First-principles data

When Nb2Ga3Al5Si2 (space group P321) is calculated with GGA-PBEsol, the modulus of elasticity in shear is 92 GPa and the Young's modulus is 219 GPa.
When K2Ba6Pt3 (space group P-3m1) is calculated with r2SCAN+rVV10, the modulus of elasticity in shear is 5 GPa and the Young's modulus is 12 GPa.